Computed values

At the PET-OMat-S (machine-learned potential) level, CSi3 [No. 156] shows an isotropic shear modulus μ (Hill approximation) of 66.02 GPa, a Young's modulus (Voigt–Reuss–Hill average) of 165.5 GPa, a C11 of 165.6 GPa, a C12 of 45.58 GPa, a C13 of 86.39 GPa and a C33 of 306.6 GPa. According to DFT (PBEsol), AlInCu2O4 [No. 12] (+1% uniaxial strain along [100]) has an electron effective mass m* of 0.52 m_0.